Yb:HfO₂ in the antipolar Pbca phase, 6.25 cation% Yb, with compensating V_O on 1.56% of O sites, stress-free, Hf₃₀Yb₂O₆₃ SQS supercell, one configuration by r2SCAN+rVV10 => mean Bader charge of Yb 2.20 e, mean Bader charge of Hf 2.73 e, mean Bader charge of O -1.37 e
Yb-doped, O-deficient tetragonal ZrO₂ (P42/nmc) with Yb on 6.25% of cation sites and compensating vacancies on 1.56% of O sites, stress-free, Zr₃₀Yb₂O₆₃ SQS supercell, one configuration by r2SCAN+rVV10 => mean Bader charge of Yb 2.24 e, mean Bader charge of Zr 2.69 e, mean Bader charge of O -1.35 e